Calculated properties

- SiO<sub>2</sub> (space group P3<sub>1</sub>21, No. 152), alpha-quartz form, loaded perpendicular to (10-10), transverse cell dimensions held constant: r2SCAN interatomic distance of the most elongated Si-O neighbor pair at 12% strain in tension 1.641 Å, interatomic distance of the most elongated Si-O neighbor pair at 15% strain in tension 1.656 Å, interatomic distance of the most elongated Si-O neighbor pair at 18% strain in tension 1.674 Å, interatomic distance of the most elongated Si-O neighbor pair at 21% strain in tension 1.693 Å, interatomic distance of the most elongated Si-O neighbor pair at 21.8% strain in tension 1.698 Å, interatomic distance of the most elongated Si-O neighbor pair at 22.5% strain in tension 1.703 Å